SevenNet-l3i5 (machine-learned potential) gives Cd$_{7}$S$_{3}$Se$_{2}$Te$_{2}$ [Imm2] ((010) plane strained biaxially by +1%, remaining dimensions unchanged) an E$_{strain}$ of 1.805 meV per atom and an average in-plane normal stress (+ tensile, − compressive) of 0.948 GPa.
PBE gives titanium dioxide(B) [C2/m] (ε$_{biax}$ = -1.6% in the (001) plane) an E$_{strain}$ of 6.645 meV per atom and an average in-plane normal stress (+ tensile, − compressive) of -5.369 GPa.
rev-vdW-DF2 predicts that Ge2InGaTe5 [P3m1] (+0.75% biaxial strain in the (0001) plane) has an E$_{strain}$ of 0.611 meV per atom and an average in-plane normal stress (+ tensile, − compressive) of 0.509 GPa.
GFN1-xTB (tight binding) gives a free-standing 2D crystal of W$_{2}$SSe$_{3}$ (-0.5% in-plane biaxial strain) an E$_{strain}$ of 0.741 meV per atom and an average in-plane stress σ$_{2D}$ (+ tensile, − compressive) of -0.708 N/m.
PBEsol predicts that L12 PtAu$_{3}$ (+1% axial strain in the [111] direction) has an E$_{strain}$ of 0.610 meV per atom and a stress along the uniaxial loading direction (positive for tension) of 1.185 GPa.
GFN1-xTB (tight binding) predicts that Ga$_{6}$AlP$_{2}$As$_{5}$ [Cm] (+0.5% axial strain in the [100] direction) has an E$_{strain}$ of 0.104 meV per atom and a stress along the uniaxial loading direction (positive for tension) of 0.297 GPa.
EAM (force field) predicts that Ti$_{3}$Pb [P6$_{3}$/mmc] (ε$_{biax}$ = +2.4% in the (0001) plane) has an E$_{strain}$ of 5.990 meV per atom and an average in-plane normal stress (+ tensile, − compressive) of 1.685 GPa.
PBEsol gives Ta5Nb2Ru7 [P4/mmm] (+4.5% biaxial strain in the (001) plane, other dimensions held) (remark: doubtful) an E$_{strain}$ of 94.31 meV per atom.
LDA predicts that Zn$_{4}$WO$_{7}$ [F$\bar{4}$3m] ((111) plane strained biaxially by +2%, remaining dimensions unchanged) (remark: doubtful) has an E$_{strain}$ of 11.00 meV per atom.
PBEsol+D3(BJ) gives zinc-blende GaAs [F-43m] (+1.5% biaxial strain in the (110) plane, other dimensions held) an E$_{strain}$ of 4.949 meV per atom and an average in-plane normal stress (+ tensile, − compressive) of 2.529 GPa.
PBEsol gives Ge$_{3}$Si$_{3}$N$_{8}$ [C2] ((001) plane strained biaxially by +3%, remaining dimensions unchanged) an E$_{strain}$ of 30.38 meV per atom and an average in-plane normal stress (+ tensile, − compressive) of 14.88 GPa.
SevenNet-l3i5 (machine-learned potential) predicts that TaNbN$_{2}$ [P321] (+0.75% axial strain in the [1$\bar{1}$00] direction) has an E$_{strain}$ of 0.496 meV per atom and a stress along the uniaxial loading direction (positive for tension) of 1.840 GPa.
rigid-ion Morse (force field) gives Sn3SiO8 [R-3] (+1.6% biaxial strain in the (0001) plane) an E$_{strain}$ of 8.917 meV per atom and an average in-plane normal stress (+ tensile, − compressive) of 8.403 GPa.
PET-OMAD-S (machine-learned potential) gives GeTiCSn [Pmm2] (+0.5% biaxial strain in the (001) plane) an E$_{strain}$ of 0.175 meV per atom and an average in-plane normal stress (+ tensile, − compressive) of 0.263 GPa.
PBE gives Cs4HFBr2 [Cmmm, #65] ((010) biaxial strain, ε∥ = -3.6%, ε⊥ = 0) an E$_{strain}$ of 10.62 meV per atom and an average in-plane normal stress (+ tensile, − compressive) of -1.305 GPa.
PET-OMAD-S (machine-learned potential) gives MgZn$_{3}$O$_{4}$ [Pm] (ε$_{biax}$ = +0.75% in the (010) plane) an E$_{strain}$ of 0.866 meV per atom and an average in-plane normal stress (+ tensile, − compressive) of 1.576 GPa.
PET-OMat-S (machine-learned potential) predicts that MgCu2-type ScAl$_{2}$ (ε$_{biax}$ = +1.5% in the (001) plane) has an E$_{strain}$ of 5.095 meV per atom and an average in-plane normal stress (+ tensile, − compressive) of 2.902 GPa.
LDA gives SiGe [P3m1] (ε$_{biax}$ = +3% in the (11$\bar{2}$0) plane) an E$_{strain}$ of 21.17 meV per atom and an average in-plane normal stress (+ tensile, − compressive) of 5.123 GPa.
PBE predicts that wurtzite aluminum antimonide (ε$_{biax}$ = +1.6% in the (0001) plane) has an E$_{strain}$ of 4.985 meV per atom and an average in-plane normal stress (+ tensile, − compressive) of 1.739 GPa.
PET-OMat-S (machine-learned potential) gives Ti3Mn3InSb [Amm2] (+0.8% biaxial strain in the (001) plane) an E$_{strain}$ of 1.094 meV per atom and an average in-plane normal stress (+ tensile, − compressive) of 1.324 GPa.
PET-MAD-S 1.6+D3(BJ) (machine-learned potential) predicts that trigonal Se [P3221] (+2.4% biaxial strain in the (0001) plane) (remark: doubtful: it relaxed to a cell whose proportions differ from the given one's by over 8%) has an E$_{strain}$ of 1.398 meV per atom and an average in-plane normal stress (+ tensile, − compressive) of 0.319 GPa.
r²SCAN predicts that Cd$_{2}$Al$_{3}$GaS$_{8}$ [C2] (ε$_{biax}$ = +1.5% in the (010) plane) has an E$_{strain}$ of 1.321 meV per atom and an average in-plane normal stress (+ tensile, − compressive) of 0.673 GPa.
MACE-MPA-0 (machine-learned potential) predicts that Th$_{2}$CeO$_{6}$ [Immm] (-1.6% axial strain in the [001] direction) has an E$_{strain}$ of 2.244 meV per atom and a stress along the uniaxial loading direction (positive for tension) of -3.143 GPa.
GFN1-xTB (tight binding) predicts that hcp silver [P6$_{3}$/mmc] (ε$_{biax}$ = -2.4% in the (0001) plane) has an E$_{strain}$ of 10.57 meV per atom and an average in-plane normal stress (+ tensile, − compressive) of -4.037 GPa.